r2SCAN meta-GGA predicts that SrLa5F17 [P1, No. 1] (remark: signs depend on the cell's orientation) has a lattice-mediated part of the Pockels coefficient r23 of -0.87 pm/V, a lattice-mediated part of the Pockels coefficient r41 of 0.44 pm/V, a lattice-mediated part of the Pockels coefficient r42 of -0.27 pm/V, a lattice-mediated part of the Pockels coefficient r51 of -0.38 pm/V, a lattice-mediated part of the Pockels coefficient r43 of 0.19 pm/V and a lattice-mediated part of the Pockels coefficient r32 of -0.20 pm/V. r2SCAN meta-GGA predicts that InGa2N3 [Cmc21, No. 36] (remark: signs depend on the cell's orientation) has a lattice-mediated part of the Pockels coefficient r33 of -1.36 pm/V, a lattice-mediated part of the Pockels coefficient r13 of 0.85 pm/V, a lattice-mediated part of the Pockels coefficient r23 of 0.85 pm/V, a lattice-mediated part of the Pockels coefficient r51 of 0.48 pm/V and a lattice-mediated part of the Pockels coefficient r42 of 0.48 pm/V. r2SCAN meta-GGA predicts that InGe2NbO8 [I-4m2, No. 119] (remark: signs depend on the cell's orientation) has a lattice-mediated part of the Pockels coefficient r51 of -3.73 pm/V and a lattice-mediated part of the Pockels coefficient r13 of -0.26 pm/V. r2SCAN meta-GGA predicts that AsPO5 [P212121, No. 19] (remark: signs depend on the cell's orientation) has a lattice-mediated part of the Pockels coefficient r63 of -0.26 pm/V, a lattice-mediated part of the Pockels coefficient r52 of 0.34 pm/V and a lattice-mediated part of the Pockels coefficient r41 of 0.21 pm/V. r2SCAN meta-GGA gives ordered Sr3.5Ca0.5PtO6 [R32, No. 155] (remark: signs depend on the cell's orientation) a lattice-mediated part of the Pockels coefficient r11 of -0.30 pm/V and a lattice-mediated part of the Pockels coefficient r41 of 0.07 pm/V. r2SCAN meta-GGA gives BeCdSn2P4 [I-4, No. 82] (remark: signs depend on the cell's orientation) a lattice-mediated part of the Pockels coefficient r41 of -0.38 pm/V, a lattice-mediated part of the Pockels coefficient r63 of -0.42 pm/V, a lattice-mediated part of the Pockels coefficient r51 of 0.04 pm/V and a lattice-mediated part of the Pockels coefficient r13 of -0.07 pm/V. r²SCAN and r²SCAN+rVV10 predicts that Cd3Se2S [Cc, No. 9] (remark: signs depend on the cell's orientation) has a lattice-mediated part of the Pockels coefficient r33 of 1.05 pm/V, a lattice-mediated part of the Pockels coefficient r11 of -0.77 pm/V, a lattice-mediated part of the Pockels coefficient r62 of 0.75 pm/V, a lattice-mediated part of the Pockels coefficient r21 of 0.74 pm/V, a lattice-mediated part of the Pockels coefficient r42 of -0.54 pm/V and a lattice-mediated part of the Pockels coefficient r23 of -0.52 pm/V. r²SCAN and r²SCAN+rVV10 gives arsenic trioxide [P21, No. 4] (remark: signs depend on the cell's orientation) a lattice-mediated part of the Pockels coefficient r22 of 0.75 pm/V, a lattice-mediated part of the Pockels coefficient r12 of -0.56 pm/V, a lattice-mediated part of the Pockels coefficient r32 of -0.49 pm/V, a lattice-mediated part of the Pockels coefficient r61 of -0.30 pm/V, a lattice-mediated part of the Pockels coefficient r52 of -0.30 pm/V and a lattice-mediated part of the Pockels coefficient r63 of -0.11 pm/V. r²SCAN and r²SCAN+rVV10 gives AgAlSnTe4 [I-4, No. 82] (remark: signs depend on the cell's orientation) a lattice-mediated part of the Pockels coefficient r41 of -2.37 pm/V, a lattice-mediated part of the Pockels coefficient r63 of -1.20 pm/V, a lattice-mediated part of the Pockels coefficient r51 of 1.50 pm/V and a lattice-mediated part of the Pockels coefficient r13 of 0.41 pm/V. r2SCAN meta-GGA predicts that Sr2MgZrS5 [Cmc21, No. 36] (remark: signs depend on the cell's orientation) has a lattice-mediated part of the Pockels coefficient r51 of 4.42 pm/V, a lattice-mediated part of the Pockels coefficient r33 of 2.85 pm/V, a lattice-mediated part of the Pockels coefficient r23 of 1.90 pm/V, a lattice-mediated part of the Pockels coefficient r13 of 0.69 pm/V and a lattice-mediated part of the Pockels coefficient r42 of 0.70 pm/V. r2SCAN meta-GGA predicts that RbAg3Cd(CN)6 [P312] (remark: signs depend on the cell's orientation) has a lattice-mediated part of the Pockels coefficient r22 of -0.48 pm/V and a lattice-mediated part of the Pockels coefficient r41 of 0.10 pm/V. r²SCAN and r²SCAN+rVV10 predicts that KNdGeS4 [P21, No. 4] (remark: signs depend on the cell's orientation) has a lattice-mediated part of the Pockels coefficient r22 of -1.76 pm/V, a lattice-mediated part of the Pockels coefficient r32 of 0.70 pm/V, a lattice-mediated part of the Pockels coefficient r12 of 0.58 pm/V, a lattice-mediated part of the Pockels coefficient r52 of -0.72 pm/V, a lattice-mediated part of the Pockels coefficient r43 of 0.08 pm/V and a lattice-mediated part of the Pockels coefficient r61 of -0.03 pm/V.